Crystal & System & Functional & Remark & ε(+2/+1) − E$_{VBM}$ (monolayer WSe$_{2}$) [eV] & ε(+2/0) − E$_{VBM}$ (monolayer WSe$_{2}$) [eV] \\
\hline
an O vacancy near the interface of amorphous HfO2 on monolayer WSe2 & 5.0 Å into the amorphous HfO2 from interface 2, at a site bonded to 3 Hf & TASK & one site in one model; one charge is only metastable; the defect moves or rebonds away from this site; a lower structure may be missing; the same calculation in HSE06 missed its lab check & 2.36 & 2.11 \\